{"formula": "hexagonal-diamond Ge", "sg": "P63/mmc", "case": "(10-11)-oriented surface, 10.7 Å film, hydrogen-capped", "xc": "PW91", "surface formation energy with respect to the bulk and H2 molecules [J/m2]": 0.386}
{"formula": "wurtzite SiGe", "case": "(11-20)-oriented surface, 5.9 Å film, hydrogen-capped", "xc": "PET-MAD-S 1.6 (machine-learned potential)", "surface formation energy with respect to the bulk and H2 molecules [J/m2]": 0.319}
{"formula": "3C-SiC", "sg": "F-43m", "case": "(110)-oriented surface, 9.2 Å film, hydrogen-capped", "xc": "DFT (LDA)", "surface formation energy with respect to the bulk and H2 molecules [J/m2]": -0.234}
{"formula": "Si", "sg": "C2/m", "case": "(110) surface, 13.9 Å film, hydrogen-capped", "xc": "DFT (LDA)", "remark": "doubtful: it includes the strain energy of another functional's geometry", "surface formation energy with respect to the bulk and H2 molecules [J/m2]": -0.107}